{"formula": "rhombohedral ordered Mg0.8Zn0.2O", "sg": "R3m", "xc": "HSE", "lowest zone-center optical phonon frequency (negative if imaginary) [cm-1]": 75.78}